DFT results

According to r2SCAN+rVV10, In<sub>2</sub>As in P-3m1 has an ε<sub>2</sub>^inter(0.5 eV) of 4.8, an ε<sub>2</sub>^inter(0.75 eV) of 12, an ε<sub>2</sub>^inter(1 eV) of 20, an ε<sub>2</sub>^inter(1.25 eV) of 20, an ε<sub>2</sub>^inter(1.5 eV) of 29 and an ε<sub>2</sub>^inter(2 eV) of 36.
At the r²SCAN level, Zr<sub>2</sub>NiPt in Amm2 shows an ε<sub>2</sub>^inter(0.5 eV) of 69, an ε<sub>2</sub>^inter(0.75 eV) of 57, an ε<sub>2</sub>^inter(1 eV) of 43, an ε<sub>2</sub>^inter(1.25 eV) of 33, an ε<sub>2</sub>^inter(1.5 eV) of 26 and an ε<sub>2</sub>^inter(2 eV) of 19.
According to r²SCAN, Y<sub>3</sub>GeN<sub>2</sub> in P6<sub>3</sub>/mmc has an ε<sub>2</sub>^inter(3 eV) of 6.4 and an ε<sub>2</sub>^inter(5 eV) of 5.8.
According to r²SCAN, EuPaP<sub>2</sub> in R-3m has an ε<sub>2</sub>^inter(0.5 eV) of 38, an ε<sub>2</sub>^inter(0.75 eV) of 20, an ε<sub>2</sub>^inter(1 eV) of 13, an ε<sub>2</sub>^inter(1.25 eV) of 8.6, an ε<sub>2</sub>^inter(1.5 eV) of 6.2 and an ε<sub>2</sub>^inter(2 eV) of 9.2.
At the r²SCAN level, Ti6C3O2 in C2/m shows an ε<sub>2</sub>^inter(3 eV) of 8.3 and an ε<sub>2</sub>^inter(5 eV) of 8.3.
At the r²SCAN level, Cr<sub>3</sub>RuRh<sub>2</sub> in P4/mmm shows an ε<sub>2</sub>^inter(0.5 eV) of 101, an ε<sub>2</sub>^inter(0.75 eV) of 90, an ε<sub>2</sub>^inter(1 eV) of 74, an ε<sub>2</sub>^inter(1.25 eV) of 53, an ε<sub>2</sub>^inter(1.5 eV) of 43 and an ε<sub>2</sub>^inter(2 eV) of 23.
At the r²SCAN level, LaHfRh in P4/nmm shows an ε<sub>2</sub>^inter(3 eV) of 15 and an ε<sub>2</sub>^inter(5 eV) of 9.6.
According to r²SCAN, LaMgCuGe<sub>2</sub> in I-4m2 has an ε<sub>2</sub>^inter(0.5 eV) of 33, an ε<sub>2</sub>^inter(0.75 eV) of 23, an ε<sub>2</sub>^inter(1 eV) of 20, an ε<sub>2</sub>^inter(1.25 eV) of 18, an ε<sub>2</sub>^inter(1.5 eV) of 18 and an ε<sub>2</sub>^inter(2 eV) of 19.